Calculated properties

LaTiO₃ (space group No. 140) | PBEsol | DOS within ~0.4 eV of E_F: 0.439 states/eV per atom